According to DFT (r2SCAN), the (010) surface of Ni5(PO4)4 (P-1) has a surface energy of 0.46 J/m².
According to DFT (r2SCAN), a Zr$_{4}$PdGa(111) slab (I422, no. 97) has a surface energy of 1.80 J/m².
At the DFT (r2SCAN) level, a NaCuTe(0001) slab (P6$_{3}$/mmc, no. 194) (remark: may be polar) shows a surface energy of 0.73 J/m².
According to DFT (r2SCAN), a ditantalum nitride(11$\bar{2}$1) slab (P$\bar{3}$1m, no. 162) has a surface energy of 2.44 J/m².
According to DFT (r2SCAN), a Ho$_{2}$CdGe$_{2}$(110) slab (P4/mbm, no. 127) has a surface energy of 1.26 J/m².
According to DFT (r2SCAN), an AgMg$_{15}$S$_{16}$(001) slab (I4/mmm, no. 139) has a surface energy of 0.47 J/m².
At the DFT (r2SCAN) level, a Pt$_{7}$SnSi$_{2}$(118) slab (I4/mmm, no. 139) shows a surface energy of 1.60 J/m².
At the DFT (r2SCAN) level, a Be$_{8}$AlSn$_{7}$As$_{16}$(112) slab (I$\bar{4}$, no. 82) shows a surface energy of 0.87 J/m².
According to DFT (r2SCAN), the (111) surface of V6AuAl (Pm-3) has a surface energy of 2.38 J/m².
According to DFT (r2SCAN), a ScPtCd(10$\bar{1}$1) slab (P$\bar{6}$2m, no. 189) has a surface energy of 1.16 J/m².
At the DFT (r2SCAN) level, a LaCo$_{3}$Si$_{2}$(101) slab (Imma, no. 74) (spin-unpolarized) shows a surface energy of 1.75 J/m².
At the DFT (r2SCAN) level, a Hf$_{7}$TaO$_{16}$(001) slab (P1, no. 1) shows a surface energy of 1.30 J/m².
At the DFT (r2SCAN) level, a Ce$_{2}$Ru$_{3}$Ir$_{3}$B$_{4}$(102) slab (P2/m, no. 10) shows a surface energy of 2.47 J/m².
At the DFT (r2SCAN) level, the (100) surface of Hf3Zr2Si4 (P41212) shows a surface energy of 2.11 J/m².
According to DFT (r2SCAN), the (130) surface of Zr3SbN (Cmcm) has a surface energy of 1.17 J/m².
At the DFT (r2SCAN) level, a strontium zinc oxide(01$\bar{1}$2) slab (P3$_{1}$21, no. 152) shows a surface energy of 0.96 J/m².
According to DFT (r2SCAN), an ordered CoGe$_{0.0625}$Si$_{0.9375}$(111) slab (Fm$\bar{3}$m, no. 225) has a surface energy of 1.29 J/m².
At the DFT (r2SCAN) level, a pyrochlore yttrium iridate(331) slab shows a surface energy of 1.72 J/m².
According to DFT (r2SCAN), the (001) surface of SrMg3Ga2 (C2/m) has a surface energy of 0.81 J/m².
According to DFT (r2SCAN), a BaMg$_{2}$Ga$_{2}$N$_{4}$(20$\bar{1}$) slab (Cm, no. 8) (remark: may be polar) has a surface energy of 1.23 J/m².
At the r²SCAN+rVV10 level, a strontium gallium tantalate(100) slab (I4/m, no. 87) shows a surface energy of 1.66 J/m².
At the DFT (r2SCAN) level, a CdZn$_{2}$O$_{3}$(101) slab (Cc, no. 9) shows a surface energy of 1.03 J/m².
At the DFT (r2SCAN) level, a Gd$_{8}$Al$_{7}$MoO$_{24}$(010) slab (P$\bar{1}$, no. 2) (remark: may be polar) shows a surface energy of 1.72 J/m².
According to DFT (r2SCAN), a Mn$_{3}$Fe$_{2}$Si$_{3}$(10$\bar{1}$0) slab (P6$_{3}$/mcm, no. 193) has a surface energy of 2.05 J/m².